DFT results

Within B3LYP-D4/C-PCM, the intermediate for Hf-O bond breaking in aqueous HF etching of HfO$_2$ (cluster model Hf(OH)$_3$-OHf(OH)$_3$) (6 further explicit waters, etchant at 1 mol/L, a path on which the metal first binds the new group; at this point: with the bond whole and a new group other than water on the metal) is found to have a distance between the central Hf and the leaving O of 2.159 Å, a Hf–F distance to the incoming group of 2.007 Å and an entering group–reaction centre–leaving group bond angle of 175 °.
Within ωB97X-D3(BJ), the gas-phase reaction Hf(CH3O)3Cp + SiH(OSiH3)3 → HfH(CH3O)2Cp + Si(OCH3)(OSiH3)3 (second reactant: a molecular model of a hydride; surface modeled: silica) is found to have a Hf–O bond distance (reacting bond, first reactant) of 1.94 Å, a Mayer bond order (MBO) of the reactive Hf–O bond in the first reactant of 1.02, a q(Hf) (Hirshfeld, reactant 1) of 0.73 e, a separation between the Si and H atoms of the second reactant's reacting bond of 1.47 Å, a Mayer's bond order for the reacting silicon-hydrogen bond in the second-listed reactant of 0.97 and a net atomic charge of the reacting Si in reactant 2 by Hirshfeld partitioning of 0.56 e.
the gas-phase ligand-exchange TS for HfH$_2$(CH$_3$O)$_2$ + AlH$_3$ → HfH$_3$(CH$_3$O) + AlH$_2$(CH$_3$O) (on the singlet potential energy surface) was studied in ωB97X-D3(BJ), where its Hf-O distance (breaking bond) equals 1.95 Å, its Hf–O Mayer BO (bond being broken) equals 0.88, its Al-H distance (breaking bond) equals 2.09 Å, its Al–H Mayer BO (bond being broken) equals 0.20, its Hf-H distance (forming bond) equals 1.89 Å and its Mayer bond order of the forming Hf-H bond equals 0.77.
the reactant complex of the gas-phase reaction Hf(CH3CH(CH3)O)4 + SiH3NHSiH3 → Hf(CH3CH(CH3)O)3(N(SiH3)2) + CH3CH(CH3)OH (singlet; second reactant: a molecular model of an imide bridge; surface modeled: silicon nitride) was studied in ωB97X-D3(BJ), where its r(Hf–O) of the scissile bond equals 1.98 Å, its MBO(Hf–O) for the bond broken during the reaction equals 0.95, its r(H–N) of the scissile bond equals 1.02 Å, its MBO(H–N) for the bond broken during the reaction equals 0.89, its r(Hf–N) for the bond made in the reaction equals 2.43 Å and its Mayer bond order of the Hf–N bond formed in the reaction equals 0.29.